| compound | symmetry | case | theory | remark | formation energy per atom [eV/atom] |
|---|---|---|---|---|---|
| ZrCrSe4 | P2/m | - | HSE06 | doubtful: it includes the strain energy of another functional's geometry | -1.02 |
| GaCd$_2$AgS$_2$Se$_2$ | Cm, No. 8 | - | PBEsol | - | -0.46 |
| BeMg3Se2Te2 | Pmm2 | - | r²SCAN | - | -1.05 |
| InCaF$_6$ | Fm-3m, No. 225 | - | PET-MAD-S 1.6 (machine-learned potential) | - | -2.86 |
| ZnPt$_2$CaGe | P4/nmm, No. 129 | - | r2SCAN-L | - | -0.77 |
| In$_6$AgZnAu$_4$Y$_4$Ca$_2$ | Imm2, No. 44 | - | HSE06 | - | -0.71 |
| AsGaO$_3$ | P4mm, No. 99 | - | rev-vdW-DF2 | - | -1.38 |
| MgTiRh4Zn2 | I-4m2 | - | PBEsol | - | -0.60 |
| Ru$_7$Ag | Fm-3m, No. 225 | - | RPA@r2SCAN | - | 0.37 |
| Cd$_2$SSe | Pmmn, No. 59 | - | PBEsol | - | -0.49 |
| Bi$_2$GaIn | C2/m, No. 12 | - | PBEsol | - | 0.04 |
| Ge$_2$SnTe$_4$ | C2/m, No. 12 | - | r²SCAN | - | -0.06 |
| ZrSn2S6 | P-3m1 | - | SG4 | doubtful: it includes the strain energy of another functional's geometry | -0.79 |
| AuAsF4 | Pmn21 | - | r²SCAN | doubtful: it includes the strain energy of another functional's geometry | -1.48 |
| TaNbN2 | Pmma | - | PET-OMAD-S (machine-learned potential) | - | -1.31 |
| cubic antiperovskite Ca$_3$GeO | - | - | HSE06 | doubtful: it includes the strain energy of another functional's geometry | -1.60 |
| TaYN$_2$O | P3$_2$21, No. 154 | - | LDA | doubtful: it includes the strain energy of another functional's geometry | -2.25 |
| GaAuS$_2$ | P4$_2$/m, No. 84 | - | r²SCAN | - | -0.52 |
| Ga$_2$In$_2$S$_3$Se | R3m, No. 160 | - | PBEsol+D3(BJ) | doubtful: it includes the strain energy of another functional's geometry | -0.65 |
| SnCsS$_3$ | P-1, No. 2 | - | LDA | doubtful: it includes the strain energy of another functional's geometry | -0.91 |
| Ga$_2$Cu$_2$Dy | I4/mmm, No. 139 | - | r²SCAN | doubtful: it includes the strain energy of another functional's geometry | -0.43 |
| Al$_2$CS | I-42d, No. 122 | - | LDA | - | -0.64 |
| LaMg$_2$Y | Fm-3m, No. 225 | - | SOGGA | - | -0.10 |
| YMg$_5$ | Cmmm, No. 65 | - | PBEsol | - | -0.05 |
| Ru$_2$Ni$_2$Ti$_2$ZrHf | P-4m2, No. 115 | - | r²SCAN | - | -0.50 |
| GaAlPt$_2$NiTi | Pmm2, No. 25 | Pmm2 ordered phase, 100% dissimilar pairs | r²SCAN | - | -0.71 |
| Cr$_2$MoC | Cmcm, No. 63 | - | WC | doubtful: it includes the strain energy of another functional's geometry | -0.10 |
| Au$_3$AsS$_4$ | I-42m, No. 121 | - | PBEsol | - | 0.10 |
| URe2 | Cmcm | - | LDA | - | 0.08 |
| IrRu | Pmma, No. 51 | - | LDA | doubtful: it includes the strain energy of another functional's geometry | -0.03 |
| AlAg$_2$Ca$_3$ | P4/mmm, No. 123 | - | LDA | - | -0.30 |
| NiFe$_5$Mn$_2$ | P4mm, No. 99 | - | rev-vdW-DF2 | doubtful: it includes the strain energy of another functional's geometry | 0.07 |